initially bare tetragonal SrTiO3(001), SrO-ended, after replacing 5.0 O per nm² by S, 1.21 nm² slab cell by r2SCAN+rVV10 → E$_{HOMO}$ of the slab's top half (vs. vacuum level) -5.86 eV, LUMO level of the upper half of the slab relative to vacuum -4.26 eV